Crystal; Symmetry; Case; Functional; Result
hcp Ru; -; (10-10)-oriented surface, film 7.0 angstroms in thickness; PBEsol; "mean distance to the nearest neighbour 2.593 Å; distance between the film's outermost nuclei 5.172 Å; shortest distance between two atoms 2.592 Å"
SnCuAg2; P2_1/m; (010)-oriented surface, film 4.6 angstroms in thickness; PBE; "mean distance to the nearest neighbour 2.750 Å; distance between the film's outermost nuclei 2.529 Å; shortest distance between two atoms 2.658 Å"
rock-salt TiC; Fm-3m; (001)-oriented surface, film 12.9 angstroms in thickness; r2SCAN; "mean distance to the nearest neighbour 2.126 Å; distance between the film's outermost nuclei 10.89 Å; shortest distance between two atoms 2.078 Å"
TaS2; R-3m; 2D sheet, 1 monolayer; r2SCAN+D3(BJ); "mean distance to the nearest neighbour 2.468 Å; height between the outermost atoms 3.029 Å; lattice constant a 3.375 Å"
tetragonal WSi2; -; (100)-oriented surface, film 4.8 angstroms in thickness; PBE; "mean distance to the nearest neighbour 2.559 Å; distance between the film's outermost nuclei 3.173 Å; shortest distance between two atoms 2.546 Å"
SnPbSSe; R3m; (11-20)-oriented surface, film 8.5 angstroms in thickness; PBE; "mean distance to the nearest neighbour 2.720 Å; distance between the film's outermost nuclei 6.632 Å; shortest distance between two atoms 2.640 Å"
wurtzite InN; P63mc; (11-20) surface, 5.4 Å film; PBE; "mean distance to the nearest neighbour 2.116 Å; distance between the film's outermost nuclei 3.680 Å; shortest distance between two atoms 2.087 Å"
chalcopyrite InAgSe2; I-42d; (110)-oriented surface, film 8.6 angstroms in thickness; r2SCAN; "mean distance to the nearest neighbour 2.565 Å; distance between the film's outermost nuclei 7.503 Å; shortest distance between two atoms 2.496 Å"